{"compound": "orthorhombic scandium chromium iron boride ScCrFeB₆", "space_group": "#44", "method": "PBE", "magnetic moment [μB per atom]": 0.0}
{"compound": "Li2WO4", "space_group": "I-42d", "system": "gap: G0W0", "method": "the Bethe-Salpeter equation (on r2SCAN's bands, from G0W0's gap)", "calculated optical gap (first bright exciton, based on the G₀W₀ band gap) [eV]": 5.55}